DFT results

Compound, Space group, Case, Theory, Remark, Result
Sn₂S₃Se, Cm, -, rev-vdW-DF2, -, mean atomic volume 24 A^3/atom
Sc₃Al₂N₅, I4/mmm, "O at the N position (next to 4 Al and 2 Sc), 20% O", PBEsol, -, lattice parameter a 3.102 angstrom; cell length c 21.47 angstrom; average of the 6 shortest interatomic distances from the doping site 2.203 angstrom; volume change per atom 1.186 %
Ti4In2CN, P-3m1, "neutral Ti vacancy (next to 3 C), 32-atom cell, from the pure elements", LDA, doubtful: it includes the strain energy of another functional's geometry, E_f 5.4 eV
GaAl2As2P, P3m1, "(11-20) surface, 4.0 Å film", PBEsol+D3(BJ), -, VBM depth below vacuum 5.7 eV
NbWSSe₃, P3m1, -, optB86b-vdW, doubtful, D(E) averaged from about 0.4 eV below to about 0.4 eV above E_F 0.414 states/eV per atom
MgCdS₂, P3m1, "(112̄0) facet, 6.2 Å film", PBE, -, average nearest-neighbor distance 2.436 angstrom; separation of the film's two opposite outermost atomic planes 4.455 angstrom; smallest interatomic separation 2.387 angstrom
CaC2-type BaO₂, -, "(001) facet, 13.8 Å film", MS2, doubtful: it includes the strain energy of another functional's geometry, surface energy per unit area 0.3 J/m^2
Mg₃Zn₂O₅, I4/mmm, "(110) facet, 4.2 Å film", PBEsol, -, surface energy per unit area 0.9 J/m^2
InCu₇O₄, P2/m, "neutral Cu-site vacancy (site 4 of 4), 24-atom cell, from the pure elements", PET-OMat-S (machine-learned potential), -, E_f -0.1 eV
ZnAlGaP₂I₂, -, 2D sheet, PBE, doubtful, CBM depth below vacuum 3.6 eV
Ga₅P₂As₃, Cm, -, revPBE, -, conduction-band effective mass 0.07 mₑ
Mg₅ZnO₆, Cmmm, -, r2SCAN, -, heat of formation -2.8 eV atom⁻¹
SrHfO₃, Pnma, "(100) facet, 8.7 Å film", PBEsol, -, VBM depth below vacuum 5.9 eV
Na3LiC2O6, Cm, -, PBE, -, mean atomic volume 12 A^3/atom
GaAl3O6, R3, "Pb substituting for Al (site 2 of 3), 1 in 12", PBEsol, -, total spin moment m_s of the cell 0.964 μB; maximum local spin moment 0.257 μB
alpha-WSi₂, -, "neutral Si-site vacancy, 27-atom cell", PBE, -, D(E) averaged from about 0.4 eV below to about 0.4 eV above E_F 0.336 states/eV per atom
Sr₂AgAuP₂, P6̄m2, "neutral P antisite on the Au site, 24-atom cell, from the pure elements", SevenNet-0 (machine-learned potential), -, E_f 0.8 eV
A15 Nb₃Sn, Pm3̄n, "neutral Nb-site vacancy, 32-atom cell", r2SCAN, -, average outward displacement of the defect's nearest neighbors 0.021 angstrom; maximum change in position of a host atom 0.065 angstrom
BiSbSe₂Te, -, 2D sheet, PBE, -, average nearest-neighbor distance 2.901 angstrom; z_max − z_min of the atomic positions 7.267 angstrom; lattice parameter a 4.205 angstrom; cell length b 7.291 angstrom; average bond length from Bi to its 6 closest atoms 3.067 angstrom; average bond length from Sb to its 6 closest atoms 3.008 angstrom
HfTaSe3Te, Pm, "neutral Hf vacancy (next to 3 Se and 3 Te), 24-atom cell", r2SCAN+D3(BJ), -, average outward displacement of the defect's nearest neighbors -0.049 angstrom; maximum change in position of a host atom 0.334 angstrom
RuIrCo, P3m1, -, MACE-MPA-0 (machine-learned potential), -, mean atomic volume 13 A^3/atom
MgHgS2, R3m, "(11-20) surface, 8.3 Å film", PW91, -, CBM depth below vacuum 4.5 eV
ScTiAl2O6, R3, -, optB86b-vdW, doubtful: it includes the strain energy of another functional's geometry, "E_mix (ref. ScAlO₃ and TiAlO₃, both R3c) 18.70 meV per atom"
V4GaS8, F-43m, "(001) surface, 14.6 Å film", PBE, -, net magnetization 0.4 μ_B/atom
Ta₂NbVTeSe₇, -, 2D sheet, SevenNet-0 (machine-learned potential), -, mixing energy relative to isostructural Ta₂Nb₂TeSe₇ and Ta₂V₂TeSe₇ sheets -5.717 meV per atom
MoS₂, -, 2D sheet, HSE06, -, calculated max. energy gap near E_F 2.235 eV; calculated HOMO-LUMO energy gap ΔE_HL 2.235 eV
MoReS₂Te₂, Imm2, "(110) facet, 10.0 Å film", r2SCAN+rVV10, -, VBM depth below vacuum 4.8 eV
In₄As₂PSb, I4̄, -, PBE+D3(BJ), -, mean atomic volume 30 A^3/atom
TaNb₃Mo₂, P3̄m1, "(112̄0) facet, 6.8 Å film", PBE, -, D(E) averaged from about 0.2 eV below to about 0.2 eV above E_F 1.012 states/eV per atom
Ga₄Al₄As₃Sb₅, P1, "P at the Sb position (site 5 of 5), 1 in 10", r2SCAN, -, calculated max. energy gap near E_F 0.356 eV; calculated HOMO-LUMO energy gap ΔE_HL 0.356 eV
Hf5Ge3, P63/mcm, -, optB88-vdW, -, D(E) averaged from about 0.4 eV below to about 0.4 eV above E_F 0.525 states/eV per atom
half-Heusler ScPtSb, -, -, HSE06, -, calculated E_g 1.0 eV